According to DFT (r2SCAN), the Mg-Ag-Zn-Al compound Mg2Ag2Zn5Al (space group P4/mbm) has an interband part of Im ε(ω) at a photon energy of 3 eV of 8.0 and an interband part of Im ε(ω) at a photon energy of 5 eV of 1.9.

At the r2SCAN+U level, Ra2CuSi2O7 (space group P-421m) shows a distance to the convex hull of 18 meV atom⁻¹, a density of 5.90 g cm⁻³ and a formation energy with SOC of -2.833 eV/atom.

At the r2SCAN+rVV10 shifted to the HSE06 gap level, the strontium vanadium sulfide Sr2VS4 (space group Pnn2) shows a calculated E_onset − Eg of 0.01 eV, a direct optical absorption onset E_onset at 10 μm⁻¹ of 1.82 eV, a direct-transition absorption coefficient α(589 nm) of 13 per μm and a theoretical maximum power conversion efficiency of a 0.5 μm thick solar cell from direct absorption of 25.9 %.

At the r2SCAN+U level, Ba2LaCr2TaO8 (space group P4/mmm) shows a mh* (ab plane) of 7.7 mₑ and a m*h,∥c of 0.78 mₑ.